The (1 0 0) surface of CoFe (Cmmm) (thickness t = 5.6 Å) was studied in r2SCAN (remark: doubtful: it includes the strain energy of another functional's geometry), where its surface formation energy equals 2.7 J m⁻².
The (11-20) surface of HfAl (P-6m2) (thickness t = 10.7 Å) was studied in r2SCAN+D3(BJ)-ATM, where its surface formation energy equals 1.6 J m⁻².
The Al$_{Si}$ defect (site 1 of 3) in 6H-SiC (substituted fraction x = 1/24) was studied in RPBE (remark: doubtful: it includes the strain energy of another functional's geometry), where its substitution energy E$_{sub}$ equals 1.6 eV.
Within PBE+D3(BJ), In$_3$Al$_2$GaSe$_6$ (Cm) is found to have a bulk elastic modulus of 29 GPa.
Within PBEsol, the (0001) surface of Li2MnO2 (P-3m1) (5.2 Å film) (remark: doubtful) is found to have a theoretical electronic band gap of 0.3 eV.
Within MACE-MPA-0 (machine-learned potential), a neutral Fe vacancy in FePdSi4 (R-3m) (24-atom cell, from the pure elements) (remark: doubtful: it relaxed to a cell whose proportions differ from the given one's by over 8%) is found to have a formation energy E$_f$ of 1.8 eV.
A (0001) film of SiO$_2$ (thickness of about 7 Å, with substitution of the outermost O by Se) was studied in rSCAN, where its ionization potential equals 6.8 eV.
The (0 0 1) surface of BaNi$_2$As$_2$ (C2/m) (thickness t = 11.7 Å) was studied in PBE, where its surface formation energy equals 0.6 J m⁻².
Within PBEsol, Sc5GaN6 (P-62m) is found to have a m$_h$* (harmonic average over directions) of 0.374 m_e, a G$_{VRH}$ of 69.52 GPa, a Hill Young's modulus E$_H$ of 183.9 GPa, a maximum zone-centre phonon frequency ω$_{max}$ of the modelled cell of 638.6 cm-1, a polycrystalline Poisson's ratio ν (Hill average) of 0.323 and a polycrystalline longitudinal elastic wave velocity v$_l$ of 8.049 km/s.
Within PBEsol, a sheet of PdNb$_2$Se$_3$S$_3$ (remark: doubtful) is found to have a work function Φ of 5.3 eV.
PbSnO$_2$ (Imma) was studied in HSE06@PBE, where its theoretical E$_g$ (direct) equals 2.460 eV.
HfSnSi$_2$O$_8$ (Immm) was studied in LDA, where its m$_h$* (harmonic average over directions) equals 1.528 m_e.